First-principles data

Calculations on CuTiO₂ (R3̄m) with DFT-PBE yield a density of states within about 0.2 eV of the Fermi energy of 0.567 states/eV per atom and a ⟨vF⟩ of 2.994 10⁵ m/s.
Calculations on B1 YSe (under 1.5 GPa pressure) with DFT-PBE yield a density of states within about 0.2 eV of the Fermi energy of 0.507 states/eV per atom and a ⟨vF⟩ of 8.306 10⁵ m/s.
Calculations on Pd2CoNi (P3m1) (on the lattice of Fe2CoNi) with DFT-PBEsol yield a density of states within about 0.2 eV of the Fermi energy of 0.986 states/eV per atom, a ⟨vF⟩ of 3.531 10⁵ m/s, a spin polarisation near the Fermi level of -61.36 % and a largest on-site spin moment of 1.762 μB.
Calculations on an isolated sheet of NbS₂ (+1.5% in-plane uniaxial strain perpendicular to the shortest lattice vector) with DFT-PBEsol yield a density of states within about 0.2 eV of the Fermi energy of 0.849 states/eV per atom, a strain energy per atom of 2.014 meV/atom and a uniaxial stress as force per unit width (positive for tension) of 1.390 N/m.
With PBE+D3(BJ), we obtain for Cu₆InSn (P4/mmm) ((001)-plane biaxial strain: +1%) a density of states within about 0.2 eV of the Fermi energy of 0.293 states/eV per atom and an avg. in-plane stress (+ = tension) of 1.558 GPa.
With DFT-PBEsol, we obtain for GaBNAs (Pmm2) a density of states within about 0.2 eV of the Fermi energy of 0.360 states/eV per atom and a ⟨vF⟩ of 5.759 10⁵ m/s.
With LDA (VWN), we obtain for Zr₆NiZn (Pm3̄) a density of states within about 0.2 eV of the Fermi energy of 1.297 states/eV per atom.
Calculations on YRu₂P₂ (I4/mmm) (-1% [001] uniaxial strain) with DFT-PBE yield a density of states within about 0.2 eV of the Fermi energy of 0.376 states/eV per atom, a strain energy per atom of 1.014 meV/atom and a uniaxial normal stress (compression negative) of -2.114 GPa.